{"compound": "CaSc2O4", "space_group": "Fd-3m", "system": "interstitial Sc, in the growth that favours it most", "method": "r2SCAN with HSE06 band edges", "remark": "further charges may be stable", "formation energy with Fermi level in mid gap [eV]": -2.52}
{"compound": "Mn₃Ni (101̄0) surface", "space_group": "P6₃/mmc, #194", "system": "MnNi-terminated, with 2 Mn beneath", "method": "r²SCAN", "moment within spheres of topmost atoms (Ni) [μB]": 0.59, "moment within spheres of topmost atoms (Mn) [μB]": 4.07}
{"compound": "Bi2WO6", "space_group": "Pca21", "system": "Sn on Bi's site, site 4a at 0.02 0.08 0", "method": "HSE06", "transition level above valence band (+1/-1) [eV]": 2.38, "transition level below conduction band (+1/-1) [eV]": 0.98}
{"compound": "WO(SO4)2", "space_group": "P21/c", "method": "HSE06", "calculated layer band gap [eV]": 5.45}